Calculated properties

ZrNbTaAu2 in Cmcm, #63 by vdW-DF3-opt1 (remark: doubtful: it includes the strain energy of another functional's geometry) -> heat of formation -0.3 eV atom⁻¹
ScInS3 in P21/m, #11 by r²SCAN+D3(BJ) -> heat of formation -1.5 eV atom⁻¹
YAl2In3Te6 in C2/m, #12 by DFT (PBEsol) -> heat of formation -0.5 eV atom⁻¹
ScCoFeGe2 in I-4m2, #119 by SevenNet-l3i5 (machine-learned potential) -> heat of formation -0.5 eV atom⁻¹